Simulation summary

the gas-phase reaction Cu(hfac)2(NCMe) → Cu(hfac)2 + MeCN, NCMe: acetonitrile, hfac: hexafluoroacetylacetonato by PBE0-D3(BJ) => length of the Cu-N bond to the dissociating ligand before dissociation 2.418 Å, total Wiberg-Mayer bond order to the dissociating ligand 0.09, inverse compliance constant of the breaking bond 17 N/m, QTAIM charge of the leaving ligand in the reactant 0.04 e, De to unrelaxed fragments 52 kJ mol⁻¹
gas-phase reaction Cu(hfac)(NCMe) → Cu(hfac) + MeCN, NCMe: acetonitrile, hfac: hexafluoroacetylacetonato by PBE0-D3(BJ) => length of the Cu-N bond to the dissociating ligand before dissociation 1.819 Å, total Wiberg-Mayer bond order to the dissociating ligand 0.41, inverse compliance constant of the breaking bond 196 N/m, QTAIM charge of the leaving ligand in the reactant 0.01 e, De to unrelaxed fragments 159 kJ mol⁻¹
gas-phase reaction Cu(acac)(N2) → Cu(acac) + N2, acac: acetylacetonato by PBE0-D3(BJ) => length of the Cu-N bond to the dissociating ligand before dissociation 1.797 Å, total Wiberg-Mayer bond order to the dissociating ligand 0.47, inverse compliance constant of the breaking bond 199 N/m, QTAIM charge of the leaving ligand in the reactant -0.13 e, De to unrelaxed fragments 103 kJ mol⁻¹
gas-phase reaction Cu(NEt2) → Cu + NEt2 by PBE0-D3(BJ) => length of the Cu-N bond to the dissociating ligand before dissociation 1.820 Å, total Wiberg-Mayer bond order to the dissociating ligand 0.76, inverse compliance constant of the breaking bond 236 N/m, QTAIM charge of the leaving ligand in the reactant -0.43 e, De to unrelaxed fragments 184 kJ mol⁻¹